Calculated properties

Within G0W0@ωB97X-D3(BJ)//ωB97X-D3(BJ), gaseous LaCl3(NH3) (name: amminetrichlorolanthanum) (remark: not checked against measurements) is found to have a negative of the energy of occupied level 7 relative to vacuum, counted from the highest, degenerate levels grouped of 23.4 eV, a negative of the energy of occupied level 8 relative to vacuum, counted from the highest, degenerate levels grouped of 26.5 eV, a negative of the energy of occupied level 9 relative to vacuum, counted from the highest, degenerate levels grouped of 26.9 eV and a negative of the energy of occupied level 10 relative to vacuum, counted from the highest, degenerate levels grouped of 30.0 eV.

Silver diffusion by exchange with a vacancy in vanadium nitride [P-6m2] (replacing vanadium, with a vanadium-site vacancy as its partner) was studied in PBEsol on r²SCAN geometries (remark: not checked against measurements; a structure wasn't relaxed in its final electronic state; activation energies built on it missed their lab check), where its migration energy in the (001) plane equals 2.87 eV, its upper-bound activation energy for migration in three dimensions equals 3.03 eV and its highest saddle-point energy for solute jumps, relative to the most stable solute–vacancy pair equals 1.82 eV.

Within rev-vdW-DF2, an ordered monolayer of the phosphonic acid C11H23O3P (R-PO(OH)2 → RPO3H* + H*, R = undec-10-enyl, H* on a surface anion) on bare wurtzite ZnO(10-10) (surface density 2.39 molecules per nm², 2 in each cell) (remark: not checked against measurements; protons moved, so the layer isn't quite the equation's product) is found to have a ΔE_rxn per molecule (vs uncoated surface + gas, negative if favourable) of -3.93 eV and an energy change per unit area on reaction of the gas with the uncoated surface (negative if energy is released) of -9.4 eV/nm².

the gas-phase protonolysis Zr(N(CH3)2)4 + N2H4 → Zr(N(CH3)2)3(NH2NH) + HN(CH3)2 was studied in r²SCAN-D4//ωB97X-D3(BJ) (remark: the same calculation in ωB97M-V missed its lab check on activation energies), where its ΔH‡ (298 K, singlet path, vs. separated reactants) equals -25.6 kJ/mol.

Within ωB97X-D3(BJ), the product complex (PC) for the ligand exchange WHF5(g) + AlH3(g) → WH2F4(g) + AlH2F(g) (in the singlet electronic state) is found to have a W-F bond length (bond that breaks during the reaction) of 2.13 Å, a Mayer bond order (MBO) of the W–F bond cleaved during the reaction of 0.33, an Al-H bond length (bond that breaks during the reaction) of 4.00 Å, a Mayer bond order (MBO) of the Al–H bond cleaved during the reaction of 0.00, a W-H internuclear distance for the bond formed in going from reactants to products of 1.67 Å and a Mayer bond index of the W-H bond that the reaction creates of 0.90.

Mg on Ga's site next to a vacancy of P in zinc-blende GaP [F-43m] (charge -3, spin 1/2, about Cs symmetry, nucleus: P with 3 Ga at 2.33 to 2.34 Å and 1 Mg at 2.59 Å, 4.28 Å from the atom with the most spin, mean of 2 alike) was studied in HSE06 (remark: the isotropic part lacks core polarization), where its ³¹P A-tensor principal component of least magnitude equals 26.3 MHz, its ³¹P A-tensor principal component of second-largest magnitude equals 26.6 MHz and its ³¹P principal hyperfine coupling constant (largest in magnitude) equals 35.5 MHz.

Within HSE06 on r²SCAN+rVV10 geometries, PtSSe (S-Pt-Se upward) stacked on GaS in the AbbA BcA configuration (bottom-up stacking notation, uppercase anions, strained into a commensurate 1×1 cell) (remark: not checked against measurements) is found to have a calculated E_gap of 1.89 eV.

The reaction Y-O-H* + InMe3 → Y-O-InMe2* + CH4 (next cycle's ligand exchange; following O-H* + YCp3 → O-Y(C5H5)2* + CpH and then O-Y(C5H5)2* + H2O → O-Y(C5H5)(OH)* + CpH and then O-Y(C5H5)(OH)* + H2O → O-Y(OH)2* + CpH; the grafted Y is bonded to three O and one OH of the surface) on α-cristobalite SiO2(101) at a hydroxyl coverage of 4.9 nm⁻² (one OH per silanol Si) (1.63 nm² supercell) was studied in r²SCAN+rVV10 (remark: a surface group had already gained or lost an atom, unlike in the equation; the reference surface relaxed to a lower form; the starting fragment isn't quite the equation's; charges from the smooth valence density), where its Bader charge QB (reacting O, TS) equals -1.32 e, its Bader charge QB (reacting H, TS) equals 0.45 e, its Bader charge QB (reacting In, TS) equals 1.42 e and its Bader charge QB (reacting C, TS) equals -0.34 e.

Co_Pt in free-standing monolayer 1T-PtS2 was studied in r²SCAN+rVV10 (remark: depends on the cell's size; such values missed their lab check), where its (+/0) CTL above the VBM equals -0.34 eV, its (+/0) CTL below the CBM equals 2.40 eV and its (+1/0) charge transition level relative to the vacuum level equals -7.02 eV.

Within HSE06, one incorporated water molecule, molecular or as an OH pair, in amorphous In-Ga-O with atomic ratio In:Ga = 3:1 (at a site beside a void where it rests at charge 0 as two hydroxyls, with O bonded to Ga at 2.17 Å, In at 2.21 Å, In at 2.29 Å, and O bonded to In at 2.16 Å, In at 2.19 Å, In at 2.35 Å) (remark: a learned potential made the glass; not checked against measurements, and a related check on crystals missed; one site in one model) is found to have a dissociation energy ΔE_diss (intact molecule → two hydroxyls) of -1.21 eV.

Within ωB97X-D3(BJ), the transition state of the gas-phase protolysis Ni(CH2CHCH2)Cp + CH3C(O)OH → Ni(CH3C(O)O)Cp + CH3CHCH2 (singlet path) (remark: spin-contaminated) is found to have an interatomic distance R(H-C) of the incipient bond of 1.44 Å and a Mayer bond order between the bond-forming H and C atoms of 0.50.

Within optB88-vdW on rev-vdW-DF2 geometries, an ordered monolayer of the sulfonic acid C6H6O3S (R-SO3H → RSO3* + ½ H2, R = phenyl) on clean Al(111) (remark: not checked against measurements; a thicker slab binds a little more weakly; a small difference, which magnifies errors) is found to have a differential reaction energy per molecule from 3.63 to 4.15 molecules/nm² (negative = favorable) of -2.7 eV and a differential reaction energy per molecule from 4.15 to 4.84 molecules/nm² (negative = favorable) of -2.5 eV.